With r²SCAN, we obtain for BaNb7O9 (P4/mmm) a particle elongation (Gibbs–Wulff construction) of 1, an ECS flatness of 1.36, an area fraction of the dominant facet family in the Wulff shape of 52 %, an average surface energy γ_avg of the Wulff particle of 1.382 J m⁻² and a formation energy E_f of 5 nm NPs of -2.354 eV atom⁻¹. Calculations on LiGaI3 (P21/m) with r2SCAN+rVV10 (remark: with most of the surface rearranged) yield a particle elongation (Gibbs–Wulff construction) of 1.024, an ECS flatness of 1.37, an area fraction of the dominant facet family in the Wulff shape of 21 %, an average surface energy γ_avg of the Wulff particle of 0.19 J m⁻², a formation energy E_f of 5 nm NPs of -0.829 eV atom⁻¹ and a sphericity of the Wulff shape of 0.92. Calculations on Eu2CdTl (Fm-3m) with r2SCAN+rVV10 yield a particle elongation (Gibbs–Wulff construction) of 1, an ECS flatness of 1, an average surface energy γ_avg of the Wulff particle of 0.853 J m⁻², a formation energy E_f of 5 nm NPs of -0.290 eV atom⁻¹ and a sphericity of the Wulff shape of 0.95. Calculations on cristobalite-type BAsO4 (I-4) with r²SCAN yield a particle elongation (Gibbs–Wulff construction) of 1.243, an ECS flatness of 1, an area fraction of the dominant facet family in the Wulff shape of 55 %, an average surface energy γ_avg of the Wulff particle of 0.70 J m⁻², a formation energy E_f of 5 nm NPs of -1.737 eV atom⁻¹ and a sphericity of the Wulff shape of 0.89. Calculations on O3-type potassium chromite with r²SCAN yield a particle elongation (Gibbs–Wulff construction) of 1, an ECS flatness of 1.08, an area fraction of the dominant facet family in the Wulff shape of 82 %, an average surface energy γ_avg of the Wulff particle of 0.68 J m⁻², a formation energy E_f of 5 nm NPs of -2.077 eV atom⁻¹ and a sphericity of the Wulff shape of 0.852. With r²SCAN, we obtain for La6HfO12 (R-3) a particle elongation (Gibbs–Wulff construction) of 1, an ECS flatness of 1.05, an area fraction of the dominant facet family in the Wulff shape of 51 %, an average surface energy γ_avg of the Wulff particle of 0.61 J m⁻², a formation energy E_f of 5 nm NPs of -3.380 eV atom⁻¹ and a sphericity of the Wulff shape of 0.89. With r²SCAN, we obtain for BaIrO2 (Cmcm) a particle elongation (Gibbs–Wulff construction) of 1.8, an ECS flatness of 1.09, an area fraction of the dominant facet family in the Wulff shape of 45 %, an average surface energy γ_avg of the Wulff particle of 0.76 J m⁻², a formation energy E_f of 5 nm NPs of -1.649 eV atom⁻¹ and a sphericity of the Wulff shape of 0.89. Calculations on BiMoO4 (Cmcm) with r²SCAN (remark: with most of the surface rearranged) yield a particle elongation (Gibbs–Wulff construction) of 1.14, an ECS flatness of 1.11, an area fraction of the dominant facet family in the Wulff shape of 44 % and a sphericity of the Wulff shape of 0.937.